Compound & Space group & Theory & Result \\
\hline
BaSr₂Pd₂ & Cmc2₁ & r²SCAN+rVV10 & Ba 5p orbital occupancy per atom 6.0; barium 5p band centre (filled states only, Fermi level at zero) -14.04 eV; Pd 4d orbital occupancy per atom 9.7; palladium 4d band centre (filled states only, Fermi level at zero) -2.69 eV \\
Mg₅ZnCl₁₂ & C2/m & r²SCAN+rVV10 & Zn 3d orbital occupancy per atom 10; occupied Zn 3d band centre relative to the VBM -4.72 eV; Cl 3p orbital occupancy per atom 5.7; occupied Cl 3p band centre relative to the VBM -1.52 eV \\
Sr₂Pd₄In₅ & Fmmm & DFT (r2SCAN) & Pd 4d orbital occupancy per atom 9.4; palladium 4d band centre (filled states only, Fermi level at zero) -2.90 eV; In 5s orbital occupancy per atom 1.2; indium 5s band centre (filled states only, Fermi level at zero) -5.86 eV; In 5p orbital occupancy per atom 2.3; indium 5p band centre (filled states only, Fermi level at zero) -2.76 eV \\
Sc₅TaCo₆ & Immm & DFT (r2SCAN) & Sc 3d orbital occupancy per atom 2.0; scandium 3d band centre (filled states only, Fermi level at zero) -1.85 eV; Ta 5d orbital occupancy per atom 4.1; tantalum 5d band centre (filled states only, Fermi level at zero) -2.56 eV; Co 3d orbital occupancy per atom 7.9; cobalt 3d band centre (filled states only, Fermi level at zero) -1.87 eV \\
Cs2In2Br5 & Ima2 & r²SCAN+rVV10 & Cs 5p orbital occupancy per atom 6.0; cesium 5p band centre (filled states only, Fermi level at zero) -9.42 eV; In 5s orbital occupancy per atom 1.6; indium 5s band centre (filled states only, Fermi level at zero) -4.37 eV; In 5p orbital occupancy per atom 1.2; Br 4p orbital occupancy per atom 5.5 \\
La₂Ir₃PdAs₄ & P4̄m2 & DFT (r2SCAN) & Pd 4d orbital occupancy per atom 9.2; palladium 4d band centre (filled states only, Fermi level at zero) -3.47 eV; As 4s orbital occupancy per atom 1.5; arsenic 4s band centre (filled states only, Fermi level at zero) -12.05 eV; As 4p orbital occupancy per atom 3.4; arsenic 4p band centre (filled states only, Fermi level at zero) -4.50 eV \\
SrMgGa₂Si & Imm2 & DFT (r2SCAN) & Ga 4s orbital occupancy per atom 1.2; gallium 4s band centre (filled states only, Fermi level at zero) -7.00 eV; Ga 4p orbital occupancy per atom 2.7; gallium 4p band centre (filled states only, Fermi level at zero) -3.27 eV; Si 3p orbital occupancy per atom 3.5; silicon 3p band centre (filled states only, Fermi level at zero) -3.05 eV \\
CaNiSb & Pnma & DFT (r2SCAN) & Ni 3d orbital occupancy per atom 9.0; nickel 3d band centre (filled states only, Fermi level at zero) -1.49 eV; Sb 5s orbital occupancy per atom 1.7; antimony 5s band centre (filled states only, Fermi level at zero) -9.82 eV; Sb 5p orbital occupancy per atom 4.3; antimony 5p band centre (filled states only, Fermi level at zero) -3.13 eV \\
CdPuCl6 & C2/m & r²SCAN+rVV10 & Cd 4d orbital occupancy per atom 10; occupied Cd 4d band centre relative to the VBM -6.99 eV; Pu 6d orbital occupancy per atom 2.2; Pu 5f orbital occupancy per atom 4.9; occupied Pu 5f band centre relative to the VBM -1.12 eV; Cl 3p orbital occupancy per atom 5.4 \\
Mg5Zn4 & P63/mcm & DFT (r2SCAN) & Zn 3d orbital occupancy per atom 10; zinc 3d band centre (filled states only, Fermi level at zero) -7.65 eV \\
PbCo₂V₂O₈ & I4₁cd & r²SCAN+U & V 3d orbital occupancy per atom 2.9; occupied V 3d band centre relative to the VBM -3.81 eV; O 2p orbital occupancy per atom 4.9; occupied O 2p band centre relative to the VBM -3.06 eV \\
Ba₂AuZn₆Ga & C2/m & DFT (r2SCAN) & Ba 5p orbital occupancy per atom 6.0; barium 5p band centre (filled states only, Fermi level at zero) -14.11 eV; Au 5d orbital occupancy per atom 9.8; gold 5d band centre (filled states only, Fermi level at zero) -5.03 eV; Zn 3d orbital occupancy per atom 10; zinc 3d band centre (filled states only, Fermi level at zero) -7.56 eV \\
Sc₃SeI₄Cl₃ & P3m1 & r²SCAN+rVV10 & Sc 3d orbital occupancy per atom 1.6; Se 4p orbital occupancy per atom 4.6; occupied Se 4p band centre relative to the VBM -1.58 eV; I 5p orbital occupancy per atom 5.3; occupied I 5p band centre relative to the VBM -1.85 eV; Cl 3p orbital occupancy per atom 5.4 \\
CaPd₃In₆ & P2₁/m & DFT (r2SCAN) & Pd 4d orbital occupancy per atom 9.4; palladium 4d band centre (filled states only, Fermi level at zero) -3.35 eV; In 5s orbital occupancy per atom 1.2; indium 5s band centre (filled states only, Fermi level at zero) -5.63 eV; In 5p orbital occupancy per atom 2.0; indium 5p band centre (filled states only, Fermi level at zero) -3.15 eV \\
Cs₂RbInP₂ & Ibam & r²SCAN+rVV10 & Cs 5p orbital occupancy per atom 5.9; occupied Cs 5p band centre relative to the VBM -9.61 eV; Rb 4p orbital occupancy per atom 6.0; occupied Rb 4p band centre relative to the VBM -12.01 eV; In 5s orbital occupancy per atom 1.1; occupied In 5s band centre relative to the VBM -5.32 eV \\
HgC₄N₃H₅Cl₂ & P2₁/m & r²SCAN+rVV10 & Hg 5d orbital occupancy per atom 10; occupied Hg 5d band centre relative to the VBM -5.52 eV; C 2p orbital occupancy per atom 2.6; occupied C 2p band centre relative to the VBM -5.48 eV; N 2p orbital occupancy per atom 3.9; occupied N 2p band centre relative to the VBM -4.70 eV \\
NaLiGa₂Si₄O₁₂ & C2 & DFT (r2SCAN) & O 2p orbital occupancy per atom 5.1; occupied O 2p band centre relative to the VBM -2.53 eV \\
Ca₂ScPd₄Sn₃ & P4̄m2 & DFT (r2SCAN) & Sn 5p orbital occupancy per atom 3.2; tin 5p band centre (filled states only, Fermi level at zero) -2.74 eV \\
BaCuMnTe₃ & Cmcm & r²SCAN+rVV10 & Te 5s orbital occupancy per atom 1.9; tellurium 5s band centre (filled states only, Fermi level at zero) -11.05 eV; Te 5p orbital occupancy per atom 4.9; tellurium 5p band centre (filled states only, Fermi level at zero) -2.64 eV \\
La₂Sc₃Si₄ & Pnma & DFT (r2SCAN) & La 5d orbital occupancy per atom 2.3; lanthanum 5d band centre (filled states only, Fermi level at zero) -2.28 eV; La 4f orbital occupancy per atom 0.1; lanthanum 4f band centre (filled states only, Fermi level at zero) -1.66 eV; Sc 3d orbital occupancy per atom 1.8; scandium 3d band centre (filled states only, Fermi level at zero) -1.74 eV \\
La₂SnSi₂ & Cmmm & DFT (r2SCAN) & La 5d orbital occupancy per atom 2.2; lanthanum 5d band centre (filled states only, Fermi level at zero) -2.33 eV; La 4f orbital occupancy per atom 0.2; lanthanum 4f band centre (filled states only, Fermi level at zero) -1.55 eV; Sn 5s orbital occupancy per atom 1.5; tin 5s band centre (filled states only, Fermi level at zero) -7.02 eV \\
Hf₂V₄Si₃C₃ & C2/c & DFT (r2SCAN) & Hf 5d orbital occupancy per atom 3.1; V 3d orbital occupancy per atom 3.9; vanadium 3d band centre (filled states only, Fermi level at zero) -2.77 eV; Si 3p orbital occupancy per atom 2.9; C 2p orbital occupancy per atom 3.3; carbon 2p band centre (filled states only, Fermi level at zero) -4.37 eV \\
Bi6O5F8 & P1 & DFT (r2SCAN) & F 2p orbital occupancy per atom 5.6; occupied F 2p band centre relative to the VBM -3.39 eV \\
RbCr₂RhO₈ & C2/m & DFT (r2SCAN) & Rb 4p orbital occupancy per atom 6.0; occupied Rb 4p band centre relative to the VBM -9.24 eV; Cr 3d orbital occupancy per atom 3.9; occupied Cr 3d band centre relative to the VBM -4.84 eV; Rh 4d orbital occupancy per atom 7.0; occupied Rh 4d band centre relative to the VBM -2.77 eV \\
WCr₄Ru & F4̄3m & DFT (r2SCAN) & W 5d orbital occupancy per atom 4.9; tungsten 5d band centre (filled states only, Fermi level at zero) -2.57 eV; Cr 3d orbital occupancy per atom 5.2; chromium 3d band centre (filled states only, Fermi level at zero) -2.27 eV; Ru 4d orbital occupancy per atom 7.2; ruthenium 4d band centre (filled states only, Fermi level at zero) -2.78 eV \\
Cs₃Li₂GaMo₄O₁₆ & I4̄2d & DFT (r2SCAN) & Cs 5p orbital occupancy per atom 5.9; occupied Cs 5p band centre relative to the VBM -5.40 eV; Ga 4s orbital occupancy per atom 0.4; occupied Ga 4s band centre relative to the VBM -6.01 eV; Ga 4p orbital occupancy per atom 0.8; occupied Ga 4p band centre relative to the VBM -3.72 eV \\
RhAgSn₄ & I4/mcm & DFT (r2SCAN) & Rh 4d orbital occupancy per atom 8.5; rhodium 4d band centre (filled states only, Fermi level at zero) -2.87 eV; Ag 4d orbital occupancy per atom 9.8; silver 4d band centre (filled states only, Fermi level at zero) -5.40 eV; Sn 5s orbital occupancy per atom 1.5; tin 5s band centre (filled states only, Fermi level at zero) -7.32 eV \\
CsTl2MoCl6 & P21/c & r²SCAN+U+rVV10 & Cs 5p orbital occupancy per atom 6.0; occupied Cs 5p band centre relative to the VBM -7.50 eV; Tl 6s orbital occupancy per atom 1.9; occupied Tl 6s band centre relative to the VBM -3.63 eV; Tl 6p orbital occupancy per atom 0.8; Mo 4d orbital occupancy per atom 4.5 \\
Zr₂Fe₂Ir₂GaAl & P4̄m2 & DFT (r2SCAN) & Zr 4d orbital occupancy per atom 3.2; zirconium 4d band centre (filled states only, Fermi level at zero) -2.86 eV; Fe 3d orbital occupancy per atom 6.8; iron 3d band centre (filled states only, Fermi level at zero) -2.24 eV; Ir 5d orbital occupancy per atom 8.0; iridium 5d band centre (filled states only, Fermi level at zero) -3.17 eV \\
Cs₂MnSnTe₄ & Fddd & r²SCAN+rVV10 & Sn 5p orbital occupancy per atom 2.4; Te 5s orbital occupancy per atom 1.8; occupied Te 5s band centre relative to the VBM -10.33 eV; Te 5p orbital occupancy per atom 4.7; occupied Te 5p band centre relative to the VBM -1.65 eV \\
C20H12O5W & P-1 & r²SCAN+rVV10 & W 5d orbital occupancy per atom 5.0; occupied W 5d band centre relative to the VBM -2.52 eV; H 1s orbital occupancy per atom 0.7; occupied H 1s band centre relative to the VBM -6.39 eV; C 2p orbital occupancy per atom 2.7; occupied C 2p band centre relative to the VBM -5.50 eV \\
InGe₆Se₈ & R3̄ & r²SCAN+rVV10 & In 5s orbital occupancy per atom 1.0; indium 5s band centre (filled states only, Fermi level at zero) -6.04 eV; In 5p orbital occupancy per atom 1.6; Ge 4s orbital occupancy per atom 1.7; germanium 4s band centre (filled states only, Fermi level at zero) -7.09 eV; Ge 4p orbital occupancy per atom 2.1 \\